Computed values

* CaAgGe₂, (010)-oriented film, thickness t ≈ 8 Å (ordered-cell indices), Cu substitution at the outermost Ag sites: HSE06 average DOS within approximately ±0.2 eV of the Fermi level 0.428 states/eV per atom
* TiNb₃C₃(11-20) slab (space group R3m), 7.7 Å thick film: HSE06 (remark: doubtful: the k-mesh, or the interpolation on it, may be too coarse) average DOS within approximately ±0.2 eV of the Fermi level 0.419 states/eV per atom